Q: What does transition-state theory on HSE06-D3(BJ)//r2SCAN+rVV10 give for RuO4 adsorbed on low-cristobalite SiO2(101) carrying 4.9 surface-bound NH2 species per nm² (1.63 nm² cell, gas at 10 Pa) (remark: not checked against measurements; the slab has a lower form; the surface is metastable, as it has a lower form)?
A: The log10 of the fractional coverage of physisorbed or chemisorbed intact molecules in equilibrium with the gas at 250 °C, not counting reactions is -8.0.

Task: estimate the transition-state theory on optB88-vdW//r2SCAN+rVV10 result for triethylaluminium adsorbed on a full inhibitor layer of aniline (bound by aniline → C6H6N* + ½ H2; 1.9 per nm²) on bare Ru(0001) surface (1.57 nm² cell, gas at 10 Pa) (remark: not checked against measurements; with estimated vibrations).
Answer: log10 of the fractional coverage of physisorbed or chemisorbed intact molecules in equilibrium with the gas at 250 °C, not counting reactions 0.0

Q: What does transition-state theory on ωB97M-V//r2SCAN+rVV10 give for CF3COOH adsorbed on amorphous Si3N4 with surface densities of 4.3 NH2 and 4.3 NH per nm² (1.16 nm² cell, gas at 10 Pa) (remark: not checked against measurements; one patch of a glass that a learned potential made; the slab has a lower form)?
A: The log10 of the fractional coverage of physisorbed or chemisorbed intact molecules in equilibrium with the gas at 250 °C, not counting reactions is -4.9.

Task: estimate the transition-state theory on r2SCAN+rVV10 result for HfI4 adsorbed on a full inhibitor layer of aniline (bound by aniline → C6H6N* + ½ H2; 2.0 per nm²) on bare W(110) surface (1.48 nm² cell, gas at 10 Pa) (remark: not checked against measurements; the inhibitors move aside, over an unknown barrier; with estimated vibrations).
Answer: log10 of the fractional coverage of physisorbed or chemisorbed intact molecules in equilibrium with the gas at 250 °C, not counting reactions 0.0